Computed values

When MgZn4S4Se (Imm2, no. 44) is calculated with PBEsol, the formation energy is -0.91 eV/atom.
When LiHg2BSe4 (I-4, no. 82) is calculated with PBEsol, the electron effective mass is 0.12 m_e.
When InAl3Bi4 (P3m1, no. 156) is calculated with PBEsol+SOC (remark: without LO-TO splitting), the highest zone-center phonon is 273 cm-1.
When NaCd2GaO4 (I-42m, no. 121) is calculated with r2SCAN, the hole mass (harmonic mean over directions) is 0.689 m_e.